[PBEsol on r2SCAN+rVV10 geometries] substrate-free HfO2 film 6 cation layers thick, cut parallel to the (100) plane of the antipolar Pbca crystal, orientation given for a 10.0 × 5.2 × 5.0 Å bulk cell, each surface carrying 1 adsorbed HCl per 26 Å² (remark: not checked against measurements; sensitive to the arrangement of H): magnitude of the vacuum-level offset between the two faces = 0.00 eV
[r2SCAN+rVV10] a free-standing (100) film of 8 cation layers cut from tetragonal (P42/nmc) ZrO2, indexed on a 3.6 × 3.6 × 5.2 Å cell, with 2 H2O taken up on each face per 37 Å² cell (remark: not checked against measurements; sensitive to the arrangement of H): magnitude of the vacuum-level offset between the two faces = 0.00 eV